First-principles data

Ag5La (#216)
functional: vdW-DF-cx
calculated band gap: 0.00 eV